DFT results

formula  theory  remark  energy relative to the free gas (at the transition state for passing through) [eV]  barrier to pass through the sheet from its physisorption well [eV]
one H2 molecule on free-standing monolayer h-BN with a six-atom hole (one ring) whose 6 rim atoms each carry one H  HSE06-D3(BJ) on r2SCAN+rVV10 geometries  r2SCAN+rVV10 missed its lab check on the few such cases measured; partly strain, at r2SCAN+rVV10's lattice constant  0.66  0.71
single NH3 molecule on freestanding graphene with a pore formed by removing one six-carbon ring and substituting N for the 6 edge atoms  HSE06-D3(BJ) on r2SCAN+rVV10 geometries  r2SCAN+rVV10 missed its lab check on the few such cases measured; partly strain, at r2SCAN+rVV10's lattice constant  0.198  0.56